Calculated properties

NaMgSc3F12 (P3, no. 143) was studied in r²SCAN, where its magnetic moment equals 0.00 μB/atom. Ag3VO4 (I-42d, no. 122) was studied in r²SCAN, where its magnetic moment equals 0.00 μB/atom. Within rev-vdW-DF2, Tl2SiS3 (P-1, no. 2) is found to have a magnetic moment of 0.00 μB/atom. Na3TaO4 (P2/c, no. 13) was studied in r²SCAN, where its magnetic moment equals 0.00 μB/atom. LuIrS (F-43m, no. 216) was studied in vdW-DF3-opt2, where its magnetic moment equals 0.00 μB/atom. PbPtCl6 (F-43m, no. 216) was studied in r²SCAN, where its magnetic moment equals 0.00 μB/atom. MnO (I-4m2, no. 119) was studied in r2SCANh, where its magnetic moment equals 0.00 μB/atom. Within r²SCAN, RbInO2 (I-42d, no. 122) is found to have a magnetic moment of 0.00 μB/atom.